Simulation summary

an extra Br atom in amorphous Ta36Si14N50, mean over cells, most stable site half filled in equilibrium with ideal Br2 gas; PBEsol on rescaled r2SCAN geometries (remark: not checked against measurements; a most stable site has a host atom moved to another place, and a lower one may have been missed; the glass itself settled at a site, which makes this unsure; a learned potential made the glass); log₁₀(P_gas/1 bar) at T = 25 °C: -1.3; log₁₀(P_gas/1 bar) at T = 100 °C: 0.9; log₁₀(P_gas/1 bar) at T = 400 °C: 4.6
additional F atom in a-Hf₄₁Si₁₁N₄₈, energetically preferred site at half saturation, equilibrated with an ideal F₂ gas reservoir, averaged over cells; RPBE on rescaled r2SCAN geometries (remark: not checked against measurements; a most stable site has a host atom moved to another place, and a lower one may have been missed; a learned potential made the glass); log₁₀(P_gas/1 bar) at T = 25 °C: -148.0; log₁₀(P_gas/1 bar) at T = 100 °C: -116.6; log₁₀(P_gas/1 bar) at T = 400 °C: -61.1
an extra He atom in amorphous Ti37Al27C36, mean over cells, most stable site half filled in equilibrium with ideal He gas; PBEsol on rescaled r2SCAN geometries (remark: not checked against measurements; a site's energy may be too low, if the glass itself settled; a cell of the glass isn't fully settled; a most stable site has a host atom moved to another place, and a lower one may have been missed; a learned potential made the glass); log₁₀(P_gas/1 bar) at T = 25 °C: 29.9; log₁₀(P_gas/1 bar) at T = 100 °C: 25.1; log₁₀(P_gas/1 bar) at T = 400 °C: 16.6
additional F atom in a-Ti₄₇N₃₃O₂₀, energetically preferred site at half saturation, equilibrated with an ideal F₂ gas reservoir, averaged over cells; RPBE on rescaled r2SCAN geometries (remark: not checked against measurements; a site's energy may be too low, if the glass itself settled; a most stable site has a host atom moved to another place, and a lower one may have been missed; the glass itself settled at a site, which makes this unsure; a cell of the glass isn't fully settled; a learned potential made the glass); log₁₀(P_gas/1 bar) at T = 25 °C: -138.0; log₁₀(P_gas/1 bar) at T = 100 °C: -108.5; log₁₀(P_gas/1 bar) at T = 400 °C: -56.5
additional S atom in a-MoN, over-cell mean, most stable site occupation 0.5 in equilibrium with triplet S₂ treated as an ideal gas; RPBE on rescaled r2SCAN geometries (remark: not checked against measurements; a most stable site has a host atom moved to another place, and a lower one may have been missed; a cell of the glass isn't fully settled; a learned potential made the glass); log₁₀(P_gas/1 bar) at T = 25 °C: -12.8; log₁₀(P_gas/1 bar) at T = 100 °C: -8.3; log₁₀(P_gas/1 bar) at T = 400 °C: -0.3
additional N atom in a-Ta₄N, energetically preferred site at half saturation, equilibrated with an ideal N₂ gas reservoir, averaged over cells; RPBE on rescaled r2SCAN geometries (remark: not checked against measurements; a learned potential made the glass); log₁₀(P_gas/1 bar) at T = 25 °C: -64.3; log₁₀(P_gas/1 bar) at T = 100 °C: -49.6; log₁₀(P_gas/1 bar) at T = 400 °C: -23.5
an extra Br atom in amorphous Ti42Si8N50, mean over cells, most stable site half filled in equilibrium with ideal Br2 gas; RPBE on rescaled r2SCAN geometries (remark: not checked against measurements; the glass itself settled at a site, which makes this unsure; a most stable site has a host atom moved to another place, and a lower one may have been missed; a cell of the glass isn't fully settled; a site's energy may be too low, if the glass itself settled; a learned potential made the glass); log₁₀(P_gas/1 bar) at T = 25 °C: -8.9; log₁₀(P_gas/1 bar) at T = 100 °C: -5.2; log₁₀(P_gas/1 bar) at T = 400 °C: 1.2
additional Ar atom in a-TaN, mean over cells, most stable site half filled in equilibrium with ideal Ar gas; r2SCAN (remark: not checked against measurements; a most stable site has a host atom moved to another place, and a lower one may have been missed; a learned potential made the glass); log₁₀(P_gas/1 bar) at T = 25 °C: 66.1; log₁₀(P_gas/1 bar) at T = 100 °C: 54.2; log₁₀(P_gas/1 bar) at T = 400 °C: 33.0
additional O atom in a-Ru₄₆W₂₈N₂₆, over-cell mean, most stable site occupation 0.5 in equilibrium with triplet O₂ treated as an ideal gas; RPBE on rescaled r2SCAN geometries (remark: not checked against measurements; a site's energy may be too low, if the glass itself settled; a most stable site has a host atom moved to another place, and a lower one may have been missed; the glass itself settled at a site, which makes this unsure; a learned potential made the glass); log₁₀(P_gas/1 bar) at T = 25 °C: -48.5; log₁₀(P_gas/1 bar) at T = 100 °C: -36.8; log₁₀(P_gas/1 bar) at T = 400 °C: -16.2